Computed values

compound; symmetry; system; method; remark; result
diamond cubic Si; Fd-3m; N on Si's site next to a vacancy of Si, charge 0, spin 1/2, about Cs symmetry, nucleus: N with 3 Si at 1.83 Å, part of the defect, 4.41 Å from the atom with the most spin; HSE; -; "isotropic ¹⁴N hyperfine coupling a 0.38 MHz; axial ¹⁴N hyperfine coupling b (A∥ = a + 2b) 0.22 MHz; quadrupole coupling eQVzz/h of ¹⁴N -3.39 MHz; field-gradient asymmetry η 0.02; net spin on the atom (in its Voronoi cell) 0.005 electrons; net p spin on the atom (in its PAW sphere) 0.002 electrons"
Si2N2O; Cmc21; vacancy of O, charge -1, spin 1/2, about C1 symmetry, nucleus: N with 3 Si at 1.71 to 1.83 Å, 3.52 Å from the atom with the most spin; r²SCAN on HSE06 geometries; in a test radical the isotropic part was over 25% off the all-electron value; "isotropic ¹⁴N hyperfine coupling a 32.6 MHz; axial ¹⁴N hyperfine coupling b (A∥ = a + 2b) 1.40 MHz"
beta-Si3N4; -; point defect Sb_N, charge +1, spin 1/2, on the N site with 3 Si at a mean 1.74 Å, about Cs symmetry, nucleus: N with 3 Si at 1.68 to 1.73 Å, 3.57 Å from the atom with the most spin; DD-PBE0 on HSE06 geometries; this charge is never the stable one; "isotropic ¹⁴N hyperfine coupling a 8.68 MHz; axial ¹⁴N hyperfine coupling b (A∥ = a + 2b) 1.04 MHz; quadrupole coupling eQVzz/h of ¹⁴N -2.12 MHz; net spin on the atom (in its Voronoi cell) 0.027 electrons"
wurtzite AlN; P63mc; Al on N's site, charge +1, spin 3/2, about C3v symmetry, nucleus: N with 4 Al at 1.85 to 1.90 Å, 3.46 Å from the atom with the most spin, mean of 3 alike; DD-PBE0 on HSE06 geometries; -; "isotropic ¹⁴N hyperfine coupling a 3.30 MHz; axial ¹⁴N hyperfine coupling b (A∥ = a + 2b) 0.68 MHz; quadrupole coupling eQVzz/h of ¹⁴N 0.31 MHz; net spin on the atom (in its Voronoi cell) 0.040 electrons"
wurtzite GaN; P63mc; F on N's site, charge +1, spin 1/2, about Cs symmetry, nucleus: N with 4 Ga at 1.94 to 1.95 Å, 1.95 Å from the atom with the most spin; DD-PBE0 on HSE06 geometries; this charge is never the stable one; "isotropic ¹⁴N hyperfine coupling a 31.0 MHz; axial ¹⁴N hyperfine coupling b (A∥ = a + 2b) 3.21 MHz; quadrupole coupling eQVzz/h of ¹⁴N -0.14 MHz; net spin on the atom (in its Voronoi cell) 0.072 electrons"
zinc blende BN; -; point defect B_i, charge +2, spin 1/2, about C3v symmetry, nucleus: N with 4 B at 1.57 Å, 2.26 Å from the atom with the most spin; HSE; this charge is never the stable one; "isotropic ¹⁴N hyperfine coupling a 17.0 MHz; axial ¹⁴N hyperfine coupling b (A∥ = a + 2b) 0.48 MHz; quadrupole coupling eQVzz/h of ¹⁴N -0.31 MHz; field-gradient asymmetry η 0.00; net spin on the atom (in its Voronoi cell) 0.013 electrons; net s spin on the atom (in its PAW sphere) 0.005 electrons"
zinc oxide (ZnO); -; (N_O + Cu_Zn) complex, charge 0, spin 1, about C1 symmetry, nucleus: N with 1 Cu at 1.82 Å and 3 Zn at 1.96 to 2.06 Å, part of the defect, 1.82 Å from the atom with the most spin; r²SCAN on HSE06 geometries; in a test radical the isotropic part was over 25% off the all-electron value; "isotropic ¹⁴N hyperfine coupling a 25.2 MHz; axial ¹⁴N hyperfine coupling b (A∥ = a + 2b) 5.23 MHz"
alpha-Al2O3; #167; (N_O + N_O) complex, charge -1, spin 1/2, about C1 symmetry, nucleus: N with 4 Al at 1.87 to 1.99 Å, part of the defect and with the most spin; DD-PBE0 on HSE06 geometries; -; "isotropic ¹⁴N hyperfine coupling a 23.3 MHz; axial ¹⁴N hyperfine coupling b (A∥ = a + 2b) 32.2 MHz; quadrupole coupling eQVzz/h of ¹⁴N 4.80 MHz; net spin on the atom (in its Voronoi cell) 0.660 electrons"
4H-SiC; -; (P_C + N_C) complex, 4H polytype, charge +1, spin 1/2, on the hexagonal site of C and the hexagonal site of C, about C1 symmetry, nucleus: N with 4 Si at 1.88 to 1.90 Å, part of the defect, 1.88 Å from the atom with the most spin; HSE; sensitive to the k-mesh; "isotropic ¹⁴N hyperfine coupling a 53.4 MHz; axial ¹⁴N hyperfine coupling b (A∥ = a + 2b) 1.39 MHz; quadrupole coupling eQVzz/h of ¹⁴N -0.75 MHz; field-gradient asymmetry η 0.49; net spin on the atom (in its Voronoi cell) 0.055 electrons; net s spin on the atom (in its PAW sphere) 0.016 electrons"
quartz (SiO2); #154; point defect N_i, charge -2, spin 1/2, about C1 symmetry, nucleus: N with 2 Si at 1.73 to 1.76 Å, part of the defect and with the most spin; PBEsol on HSE06 geometries; this charge is never the stable one; "isotropic ¹⁴N hyperfine coupling a 14.9 MHz; axial ¹⁴N hyperfine coupling b (A∥ = a + 2b) 31.2 MHz; quadrupole coupling eQVzz/h of ¹⁴N 3.90 MHz; net spin on the atom (in its Voronoi cell) 0.658 electrons"
m-HfO2; -; (N_O + F_O) complex, charge -1, spin 1/2, on the O site with 4 Hf at a mean 2.20 Å and the O site with 3 Hf at a mean 2.08 Å, about C1 symmetry, nucleus: N with 4 Hf at 2.11 to 2.19 Å, part of the defect, 4.56 Å from the atom with the most spin; DD-PBE0 on HSE06 geometries; -; "isotropic ¹⁴N hyperfine coupling a 0.22 MHz; axial ¹⁴N hyperfine coupling b (A∥ = a + 2b) 0.07 MHz; quadrupole coupling eQVzz/h of ¹⁴N 0.42 MHz; net spin on the atom (in its Voronoi cell) 0.001 electrons"